Simulation summary

Formula; Space group; Case; Theory; Remark; Result
GeSi5; Imm2; -0.75% uniaxial strain along [010]; GGA-PBEsol; -; volume 20.4 Å³/atom
francium lutetium sulfide FrLuS₂; P6₃/mmc; in the FrLuSe₂ lattice; GGA-PBEsol; -; "lowest optical phonon at the zone centre (negative if imaginary) 26.28 cm⁻¹; mean electronic relative permittivity 5.307; long-wavelength refractive index (mean over directions) 2.304; birefringence (extraordinary less ordinary index) -0.083"
ordered Hf₀.₅Zr₀.₅V₅; C2/m; ε_biax = +0.8% in the (001) plane; MACE-MPA-0 (machine-learned potential); without LO-TO splitting; top optical phonon 250 cm-1
Rb₂TiBr₄Cl₂; I4/mmm; -; GGA-PBEsol; doubtful; hole mass (harmonic mean over directions) 1.010 m_e
Ag₂CdSnSTe₃; Cm; uniaxially strained by -3% along [010], zero transverse strain; PET-OMat-S (machine-learned potential); without LO-TO splitting; top optical phonon 280 cm-1
magnesium silver indium selenide Mg₂AgInSe₄; I-42m; ε_biax = +1.5% in the (100) plane; GGA-PBEsol; -; "energy relative to the unstrained cell 1.422 meV/atom; mean in-plane stress, positive in tension 0.565 GPa"
ordered Si₀.₅Ge₀.₂₅Sn₀.₂₅; Fmm2; pressurized to 3 GPa; GFN1-xTB (tight binding); -; volume 25.0 Å³/atom
intermetallic AuAgPb₄; P4/mmm; -; LDA (VWN); -; calculated band gap 0.00 eV